DFT results

Q: What does PBEsol give for the band of the C-C stretch of CH3 bonded to C (mixed with the wag of CH2 bonded to C and Si; one mode per cell) at the reacting site after the step O-H* + Si(nPr)(OMe)3 → O-Si(nPr)(OMe)2* + MeOH on a-SiO2 terminated by OH at an areal density of 4.1 nm⁻² (simulation cell of 1.5 nm²) (remark: one small patch, and a learned potential made the glass; the product may have lower forms)?
A: The ⟨d⟩ of the stretching bonds is 1.521 Å.

Task: estimate the PBEsol result for the band of the antisymmetric Ge-Si stretch of SiH2 bonded to two Ge (one mode per cell) at the reacting site after the step SiH2(g) → SiH2* (at the two atoms of one dimer (bare Ge and bare Ge)) on clean Si(001)-2×1 (2.4 nm² cell) (remark: the product may have lower forms).
Answer: ⟨d⟩ of the stretching bonds 2.356 Å

Q: What does r²SCAN+rVV10 give for the band of the symmetric N-H stretch of hydrogen-bonded NH2 bonded to two Si (one mode per cell) at the reacting site after the step N-MoF5* + NH3 → N-MoF4(NH2)* + HF (earlier: MoF6 binds at N-H and loses F as HF; one surface proton had also moved) on β-Si3N4(0001) surface terminated with 6.0 NH2 and 6.0 NH per nm² (simulation cell of 1.5 nm²) (remark: the product may have lower forms)?
A: The ⟨d⟩ of the stretching bonds is 1.039 Å, the Cartesian force constant of the bonded pair projected onto the bond axis is 31.9 eV/Å² and the H-bond contact distance between H and N is 2.14 Å.